First-principles data

Within r²SCAN with HSE06 band edges, a vacant chlorine site in LiCl·H2O (Cmcm) is found to have a transition level (−/+) above E_v of 4.43 eV and a transition level (−/+) below E_c of 2.51 eV.